DFT results

According to r2SCAN+rVV10, (2,4-dimethylpentadienyl)(ethylcyclopentadienyl)ruthenium adsorbed on Cu2O(100) with 5.6 bridging OH/nm² (model of native copper oxide) (cell footprint 1.43 nm²) (remark: crowded by its periodic images) has a minimum H(molecule)–Cu(surface) distance of 2.35 Å and a q_Bader of the adsorbed molecule of 0.01 e.
At the r2SCAN+rVV10 level, bis(ethylcyclopentadienyl)ruthenium adsorbed on a full inhibitor layer of methanethiol (bound by MeSH → CH3S* + ½ H2; 6.1 per nm²), less one molecule per cell, on Cu (111), bare (cell footprint 1.48 nm²) (remark: the inhibitors move aside, over an unknown barrier) shows a minimum H(molecule)–Cu(surface) distance of 2.47 Å, a Δz of the precursor's Ru from the undisturbed layer's top heavy atom, positive above it of 1.8 Å and a q_Bader of the adsorbed molecule of -0.02 e.